MACE-MPA-0 (machine-learned potential) predicts that SrAl2PbO6 (P4/mmm) has a bulk modulus K of 129 GPa.
rev-vdW-DF2 predicts that Pb2InTaO6 (Pmm2) has an electron band mass of 0.39 m0.
rev-vdW-DF2 predicts that HfO2 (P42/nmc) has an electron band mass of 0.78 m0.
DFT (PBE) predicts that AgInMo2O8 (I-4) (at 10 GPa) has an electron band mass of 0.96 m0.